Computed values

Formula	Symmetry	System	Method	Remark	Result
the reaction CCHCHCHCHCO* → CHCHCHCHC* + CO* on Rh(111)	-	-	rev-vdW-DF2	-	d(C–C) at the saddle point for the bond being cleaved 1.78 angstrom; ν‡ (magnitude of the imaginary frequency, fixed slab) 450 cm⁻¹; Bader charge on the adsorbate in the transition state (net) -0.56 e; ZPVE correction to the forward barrier height -0.07 eV
zinc-blende Si₀.₅Ge₀.₅	No. 216	Fᵢ–V_Si pair, an ordered alloy, net spin 2 μB at charge -1 and 1 μB at charge -2	DFT-r2SCAN	the same atoms are lower as another defect; the spin is unsure; one charge would lose its carrier to a band; such energies were too low in their lab check	vertical photoionisation energy for electron release from charge state -2 0.10 eV; vertical emission energy for radiative hole capture at charge state -2 0.68 eV
isolated neutral P–Ru atom pair	-	lowest electronic state found, relative to the separate atoms	scalar-relativistic PBE0	not checked against measurements	V(r = 1.8 Å) -1.993 eV; V(r = 2 Å) -2.892 eV
gas-phase reaction Nb((CH3)3CN)(N(CH3)2)3 → Nb((CH3)3CN)(CH3NCH2)(N(CH3)2) + HN(CH3)2	-	-	CCSD(T)//PBE0-D3(BJ)	not checked against measurements	298 K enthalpy of reaction 229.4 kJ/mol
tetragonal molybdenum disilicide (MoSi₂)	No. 139	C11b structure, in compression along [001], other stresses relaxed	DFT-PBEsol	-	σ_true (compression positive) at compressive strain ε = 12% 89.9 GPa; σ_true (compression positive) at compressive strain ε = 14% 108.6 GPa; σ_true (compression positive) at compressive strain ε = 16% 127.3 GPa
cubic aluminum (Al)	No. 225	cleavage along a (111) plane doped with Pt at Al sites, 3.63 Pt per nm² or 1 per 4 primitive cells of the plane, neutral cell, cut between atomic planes 2.30 Å apart	r2SCAN+rVV10 on r2SCAN geometries	not checked against measurements	relaxed W_sep (total for the two surfaces) 2.22 J/m^2
gaseous TaCl4(OCH2CF3)	-	name: tetrachloro(2,2,2-trifluoroethoxo)tantalum	binary-encounter-Bethe (BEB) theory on Hartree-Fock orbitals with an ωB97M-V threshold	not checked against measurements; Hartree-Fock's electronic state may differ from DFT's	Maxwell-averaged electron ionisation rate coefficient ⟨σv⟩ at T_e = 2 eV 2e-16 m³/s; Maxwell-averaged electron ionisation rate coefficient ⟨σv⟩ at T_e = 3 eV 2.3e-15 m³/s; Maxwell-averaged electron ionisation rate coefficient ⟨σv⟩ at T_e = 5 eV 1.9e-14 m³/s; Maxwell-averaged electron ionisation rate coefficient ⟨σv⟩ at T_e = 10 eV 1.2e-13 m³/s
wurtzite gallium(III) nitride	-	H_N, neutral, H relaxed off the site, like an interstitial beside a vacancy, 1e20 defects/cm³, averaged over directions	HSE06 (partly with r2SCAN force constants) + T-matrix and Boltzmann transport	the same calculation in r2SCAN missed its lab check; from a small supercell, whose images affect the defect strongly	κ_L reduction at room temperature 65 %; defect-induced thermal resistivity at room temperature 7.7 m K/kW